Computed values

ordered Ga0.5Al0.5P [R3m, No. 160], V_P, 3a site (0, 0, 0.62), most favorable growth conditions for the defect by r²SCAN with HSE06 band edges (remark: further charges may be stable) → defect formation energy at the valence band maximum (q = +3) 1.18 eV, defect formation energy at the valence band maximum (q = +2) 1.57 eV, defect formation energy at the valence band maximum (q = +1) 1.88 eV, defect formation energy at the valence band maximum (q = 0) 3.09 eV, defect formation energy at the valence band maximum (q = -1) 4.36 eV, defect formation energy at the valence band maximum (q = -2) 6.47 eV
Sr2Zn4Ga3Sn [P-4m2, No. 115], (001) surface, Sr termination above Ga by r²SCAN → work function φ 2.36 eV
CaF2 [Fm-3m], La on Ca's site next to La on Ca's site by PBE0 (remark: the host may rearrange around La_Ca–La_Ca(-1); the host may rearrange around La_Ca–La_Ca(-2)) → ε(−1/−2) − Ev 9.80 eV
D023 TiAl3 [I4/mmm, No. 139], (001) surface, Al termination above Ti by r²SCAN → work function φ 4.33 eV
eta2-CuAl, dilute P solute by r²SCAN (remark: it replaces Al) → solution energy at the solubility limit 2.11 eV, change in volume on solute incorporation -1.2 Å³ per solute atom
Zr2Ni2InSb [I-42d, No. 122], (112) surface, 2 Zr termination above 2 Ni, from the bulk band edges by HSE → VBM depth below vacuum 3.62 eV
TaRuPd2 [P4/mmm], (100) surface, ending in TaPd over RuPd and, on the other side, ending in RuPd over TaPd by r²SCAN → avg. surface energy γs 2.52 J/m², average isotropic surface stress (positive = tensile) 2.4 N/m
BaAg2Sn2 [I4/mmm, No. 139], (103) surface, Ag termination above Sn by r²SCAN → mean tensile surface stress (τ11 + τ22)/2 -0.3 N/m
BaCuSF [P4/nmm, No. 129], F_S by r²SCAN with HSE06 band edges (remark: further charges may be stable) → ε(+1/−1) − Ev 1.39 eV, Ec − ε(+1/−1) 1.37 eV
Ca3Zn9Al2 [Immm, No. 71], (001) surface, Ca termination above 2 Zn by r²SCAN → mean tensile surface stress (τ11 + τ22)/2 1.0 N/m
CaNb2O4 [Pbcm, No. 57], (110) surface, 2 Nb termination above 4 O and Ca by r²SCAN → surface energy 1.91 J/m²
CdAs2 [I4122, No. 98], (100) surface, As termination above 2 Cd, from the bulk band edges by r²SCAN+rVV10 → E_vac − E_CBM 4.72 eV